Computed values

compound; system; method; remark; number of free holes per dopant
AlSb:Ge (F-43m, N_Ge = 2.7×10²⁰ cm⁻³, 1.56% of Sb sites); periodic array of neutral dopants, at the undoped r2SCAN+rVV10 lattice, no spin-orbit coupling; TASK on r2SCAN geometries; not checked against measurements; 1